Calculated properties

LaInO<sub>3</sub> (lanthanum indate) in R-3c, uniaxial ε_[0001] = +2%, ε<sub>⊥</sub> = 0 by DFT-PBE => strain-induced change in total energy 3.148 meV/atom, applied uniaxial stress (σ > 0 for tension) 3.316 GPa
LaGd<sub>3</sub>B<sub>24</sub> in P4/mmm by PBE+U => lattice constant a 4.120 Å, c 16.48 Å